First-principles data

| crystal | symmetry | method | remark | result |
|---|---|---|---|---|
| Al5Cu3 | Pmm2 | PBE | - | density of states within about 0.4 eV of the Fermi level 0.332 states/eV per atom |
| TlZn3 | Immm | PBEsol | doubtful: the cell and its end members may not have kept one structure | energy of mixing from Tl and Zn in the P63/mmc structure 228.2 meV/atom |